DFT results

crystal  symmetry  case  method  remark  result
cubic Cu4SnSb  F-43m  -  r2SCAN  -  lattice constant a 7.214 Å
orthorhombic YPt2Ge (001) surface  Pnma  8.3 Å film  r²SCAN+SOC  -  work function 3.7 eV
Hf3ZrS2Se6  P3m1  neutral Se-on-S antisite (site 2 of 2), 36-atom cell, from the pure elements  HSE06+D3(BJ)  doubtful: it includes the strain energy of another functional's geometry  formation energy 0.4 eV
rhombohedral Cu2Cr3SbSe8  R-3m  neutral Cu vacancy defect, 28-atom cell, from the pure elements  r2SCAN  -  formation energy 0.8 eV
tetragonal Sc2Pt8As  P4/mmm  -  BEEF-vdW  -  density of states within about 0.4 eV of the Fermi level 0.426 states/eV per atom
alpha-Ga4GeO8  C2/m  Pb-for-Ga substitution (6-fold site), 1 in 8  vdW-DF3-opt1  -  calculated widest gap near the Fermi level 1.200 eV; calculated gap between filled and empty levels 0.000 eV
cubic Fe2Al3Si  Fd-3m  Ni-for-Si substitution, 1 in 4  LDA  -  density of states within about 0.4 eV of the Fermi level 0.678 states/eV per atom
MgSc4Al5  P4/mmm  -  PET-OMat-S (machine-learned potential)  -  shear modulus (Hill average) 31.74 GPa; Young's modulus (Hill average) 82.59 GPa; elastic constant C11 101.8 GPa; elastic constant C12 47.06 GPa; elastic constant C13 65.52 GPa; elastic constant C33 69.89 GPa
orthorhombic ordered Sn0.75Si0.25O2  Immm  -  r2SCAN  -  mean electron effective mass 0.25 m_e
trigonal Sc6PtSn2  P31m  Ga-for-Sn substitution, 1 in 12  r2SCAN  -  lattice constant a 8.013 Å; lattice constant c 3.632 Å; mean distance from the doped site to its 9 nearest neighbours 3.017 Å; change in volume per atom -0.549 %
Ti5In11  P4mm  Ge substituting for In (site 6 of 7), 1 in 22  LDA  doubtful: it includes the strain energy of another functional's geometry  substitution energy 0.0 eV
tetragonal ordered Hf0.25Zr0.5Ti0.25N  I-4m2  neutral N vacancy defect (next to 2 Hf, 1 Ti and 3 Zr), 32-atom cell, from the pure elements  MACE-MPA-0 (machine-learned potential)  -  formation energy 3.1 eV
tetragonal BaIn3Bi (100) surface  I4mm  7.3 Å film  HISS  -  calculated band gap 0.0 eV
orthorhombic Pt5Cu2Ga  Pbam  -  PET-OMAD-S (machine-learned potential)  -  shear modulus (Hill average) 64.25 GPa; Young's modulus (Hill average) 175.4 GPa; Poisson's ratio (Hill average) 0.365; longitudinal speed of sound in a polycrystal 4.170 km/s; transverse speed of sound in a polycrystal 1.921 km/s; elastic Debye temperature 267.5 K
cubic BaMg3 (110) surface  Fm-3m  11.0 Å film  LDA  -  density of states within about 0.2 eV of the Fermi level 0.850 states/eV per atom
WPt4  I4/m  -  EAM (force field)  -  lowest optical phonon at the zone centre (negative if imaginary) 86.01 cm⁻¹
ilmenite-type ZnSiO3  R-3  (11-20) surface, 4.8 Å film  PBEsol  -  ionization energy 7.0 eV
monoclinic Sc2Al4As5Se  C2  -  HSE06  -  volume 19 Å³/atom
hexagonal Nb3GaC2  P63/mmc  Hf-for-Nb substitution (3-fold site), 1 in 24  r2SCAN  -  density of states within about 0.4 eV of the Fermi level 0.304 states/eV per atom
Zn2Al3GaSe4S4  P222  -  SevenNet-l3i5 (machine-learned potential)  -  transverse speed of sound in a polycrystal 2.611 km/s; elastic Debye temperature 304.7 K
NbIr  Pmma  (100) surface, 20.5 Å film  HSE06  -  density of states within about 0.2 eV of the Fermi level 0.531 states/eV per atom
CaAu6Zn6  C2/m  Ag substituting for Zn (site 2 of 2), 1 in 12  PBEsol  -  density of states within about 0.4 eV of the Fermi level 0.293 states/eV per atom
hexagonal V2RhC  P63/mmc  neutral Rh vacancy defect, 32-atom cell, from the pure elements  PBEsol  -  formation energy 3.1 eV
tetragonal Ca3Ag2Zn (101) surface  P4/mmm  13.8 Å film  r2SCAN  -  work function 3.1 eV
cubic Ba2MgH6 (111) surface  Fm-3m  18.4 Å film  rev-vdW-DF2  -  ionization energy 3.9 eV
monoclinic ordered CuBS1.5Se0.5  C2  As-for-S substitution (site 2 of 2), 1 in 12  revPBE0  doubtful  calculated widest gap near the Fermi level 1.604 eV
D019 Ti3Sn (10-10) surface  P63/mmc  15.2 Å film  PBEsol  -  density of states within about 0.2 eV of the Fermi level 1.294 states/eV per atom
MgCdZnS3  Imm2  (010) surface, 7.9 Å film  HSE06  -  calculated band gap 3.3 eV
orthorhombic Sc2Ru3Al (010) surface  Cmmm  13.1 Å film  LDA  -  density of states within about 0.2 eV of the Fermi level 0.961 states/eV per atom
tetragonal V2MoAu (100) surface  P4/nmm  9.2 Å film  HSE03  doubtful: it includes the strain energy of another functional's geometry  surface energy 2.4 J/m2
Ta5VMo4  P4/mmm  (101) surface, 9.4 Å film  BEEF-vdW  doubtful: it includes the strain energy of another functional's geometry  surface energy 3.3 J/m2
monoclinic Cu3ScIn2O6  C2/m  -  AM05  -  bulk modulus 128 GPa